DFT results

Task: estimate the MACE-MPA-0 (machine-learned potential) result for Ag2PbBr4 (C2/m) (+1.5% biaxial strain in the (010) plane, other dimensions held).
Answer: lowest optical-branch frequency at the BZ center (negative for an imaginary mode) 19.47 cm^-1

Q: What does r2SCAN meta-GGA give for Cd6S3Se2Te (P-4m2)?
A: The lowest optical-branch frequency at the BZ center (negative for an imaginary mode) is 27.99 cm^-1, the mean κ_lat (T = 300 K) is 5.084 W/m·K, the lattice thermal conductivity κ_⊥ (normal to c) at room temperature is 5.640 W/m·K, the lattice contribution to the c-axis thermal conductivity at room temperature is 3.972 W/m·K and the directionally averaged lattice thermal conductivity at room temperature without isotope scattering is 5.183 W/m·K.